ScSbF6 (space group P42/mcm, #132) by r²SCAN+rVV10 => density 4.49 g/cm³, energy above competing phases 106 meV/atom, cohesive energy 4.83 eV/atom
NiGeRuO5 (space group Pnma) by r²SCAN+U => density 5.53 g/cm³, energy above competing phases 144 meV/atom
MnCo2CuInSi (space group P4/nmm) by r2SCAN => density 7.76 g/cm³, energy above competing phases 223 meV/atom, cohesive energy 4.06 eV/atom, states at Fermi level 0.42 per eV per atom
AgGeBr3 (space group P1, #1) by r²SCAN+rVV10 => density 4.96 g/cm³, cohesive energy 2.83 eV/atom
Ti5As2 (space group Pnma, #62) by r²SCAN+rVV10 => density 5.71 g/cm³, energy above competing phases 79 meV/atom, cohesive energy 5.15 eV/atom, states at Fermi level 0.60 per eV per atom
RhNb3O10 (space group Pm, #6) by r2SCAN => density 5.36 g/cm³, energy above competing phases 107 meV/atom, cohesive energy 6.06 eV/atom
monoclinic Ga2S3 (space group Cc, #9) by r2SCAN => density 3.56 g/cm³, energy above competing phases -32 meV/atom, cohesive energy 3.72 eV/atom; vs measured: density = 3.74 g/cm³ (α, monoclinic), cohesive energy = 3.92 eV per atom (heats of formation)
Ti3AlP4 (space group P-6m2, #187) by r²SCAN+rVV10 => density 3.95 g/cm³, energy above competing phases 74 meV/atom, cohesive energy 5.19 eV/atom, states at Fermi level 0.30 per eV per atom